| Formula | Symmetry | System | Method | Remark | Work function [eV] |
|---|---|---|---|---|---|
| Y<sub>3</sub>Pt<sub>2</sub>AuZn<sub>3</sub> | - | (10-10)-oriented slab, thickness ≈ 13 Å, La substituted for the outermost Y | HSE06 | - | 2.75 |
| Cr<sub>2</sub>As (001) surface | No. 129 | film 12.4 angstroms in thickness | r2SCAN | - | 3.58 |
| Zr<sub>5</sub>RuFe<sub>4</sub> (110) surface | No. 123 | film 6.7 angstroms in thickness | r2SCAN | doubtful | 4.17 |
| CaHgSn (10-10) surface | No. 186 | film 8.3 angstroms in thickness | BEEF-vdW | - | 4.16 |
| AgInSn (110) surface | No. 216 | film 7.0 angstroms in thickness | PBEsol | - | 4.26 |
| Rh<sub>6</sub>NiAl<sub>5</sub> (010) surface | No. 65 | film 12.6 angstroms in thickness | PBEsol | - | 4.95 |
| IrRhNi<sub>2</sub> (100) surface | No. 119 | film 5.4 angstroms in thickness | PBEsol | - | 5.28 |
| MoPt<sub>2</sub>Ag (110) surface | No. 123 | film 5.9 angstroms in thickness | WC | - | 4.81 |
| Ta<sub>4</sub>SnC<sub>2</sub>P (11-20) surface | No. 187 | film 6.5 angstroms in thickness | r2SCAN+SOC | - | 4.26 |
| Pt<sub>2</sub>NiCu<sub>9</sub> (0001) surface | No. 164 | film 18.8 angstroms in thickness | LDA | - | 5.37 |
| LaPtPdAl2 | P4/nmm | (100) surface, 6.5 Å film | r2SCAN+SOC | - | 3.79 |
| CeSbTe | - | (001)-oriented slab, thickness ≈ 9 Å, Se substituted for the outermost Te | PBEsol+SOC | - | 4.23 |
| La<sub>2</sub>PdCuGe<sub>2</sub> (11-20) surface | No. 187 | film 6.4 angstroms in thickness | HSE06 | - | 3.62 |
| CuFeSb | - | (100)-oriented slab, with a thickness of about 8 Å | PBEsol | - | 4.53 |
| CaLa4Zn5 | P4/mmm | (110) surface, 10.4 Å film | r2SCAN | - | 2.93 |
| Ag<sub>6</sub>Al (001) surface | No. 139 | film 13.5 angstroms in thickness | vdW-DF3-opt2 | - | 4.49 |